Simulation summary

| formula | space group | system | method | remark | result |
|---|---|---|---|---|---|
| Mo2As3 | #12 | - | r2SCAN meta-GGA | - | dNN(As–As) 2.47 Å; dNN(Mo–As) 2.51 Å |
| Au3LaF12 (10-14) surface | #167 | outermost layer F (out of AuF2), subsurface F, AuF (out of AuF2) and F, from the bulk band edges | HSE06 hybrid DFT | - | ionization potential 9.7 eV |
| Ba3BO3P | #194 | vacant B site (Va_{B}) | HSE06 hybrid DFT | - | (−1/−3) transition level above the valence band 0.64 eV; (−1/−3) transition level below the conduction band 1.63 eV |
| Ba3ScCO3F7 (110) surface | #63 | outermost layer Ba, subsurface 3 F | r2SCAN meta-GGA | - | scalar surface stress ½ Tr f (positive if tensile) 0.1 N/m |
| AgC6F5 | Cmcm | (110) surface, ending in F over F, C, CF and C, from the bulk band edges | r2SCAN+rVV10 | - | ionization potential 6.6 eV |
| Pt3Si | Pnma | (011) surface, ending in Pt over PtSi | r2SCAN meta-GGA | - | scalar surface stress ½ Tr f (positive if tensile) 3.7 N/m |
| rock-salt TmAs | Fm-3m | (100) surface, ending in TmAs over TmAs | r2SCAN meta-GGA | - | surface energy 0.8 J/m^2 |
| AgIn5Se8 | P-42m | Tb on Ag's site | HSE06 hybrid DFT | further charges may be stable; 4f levels left out | (+2/+1) double donor level above the valence band 1.12 eV; (+2/+1) double donor level below the conduction band 0.06 eV; (+1/0) donor level above the valence band 1.17 eV; (+1/0) donor level below the conduction band 0.02 eV |